{"formula": "gaseous ScCp2H⁻", "case": "doublet, anion of: bis(cyclopentadienyl)hydridoscandium", "xc": "ωB97X-D3(BJ)", "minimum Sc–C distance between central atom and ligand [Å]": 2.487, "longest Sc–C distance from the central atom to a ligand [Å]": 2.548, "scandium–hydrogen distance (centre to ligand) [Å]": 1.960, "centroid–Sc–centroid angle of the Cp rings [degrees]": 137, "minimum Cp–Sc–H angle [degrees]": 111, "max ∠(Cp–Sc–H) [degrees]": 112}